DFT results

At the ωB97M-V/SMD//B3LYP-D4 level, the initial intermediate in the scission of the Si-N bond of Si(NH2)2(OH)-NHSiH3, a molecular model of silicon nitride, by HF(aq) (2 further explicit waters, etchant at 1 mol/L, associative path; at this point: adduct) shows a Si-N Wiberg bond order (bond to the leaving group) of 0.74, an intrinsic atomic orbital charge on the central Si of 1.77 e and an intrinsic atomic orbital charge on the leaving N of -1.19 e.